DFT results

Compound & Symmetry & System & Functional & Remark & Result \\
\hline
Hf$_2$Nb$_2$CN$_2$ (100) surface & Imm2 & film 8.8 angstroms in thickness & PET-MAD-S 1.6 (machine-learned potential) & - & surface energy 1.79 J/m² \\
La$_8$Ge$_5$As & I$\bar{4}$ & neutral La monovacancy ($\mathrm{V_{La}}$) (site 2 of 2), 28-atom supercell, elemental reference states & PBEsol & - & defect formation energy 2.85 eV \\
fergusonite LuNbO$_4$ & C2/c & substitutional Dy impurity at the Lu site ($\mathrm{Dy_{Lu}}$), dopant: Dy, 25% & HSE06 & doubtful & computed widest gap near the Fermi level 5.136 eV \\
FeCo$_2$B & - & film, in (010) orientation,, ≈10 Å thick, Co → Mn substitution at the outermost Co sites & PBEsol & - & density of states within about 0.2 eV of the Fermi level 0.937 states/eV per atom; spin polarisation near the Fermi level -46.81 %; largest spin moment on one atom 3.209 μB \\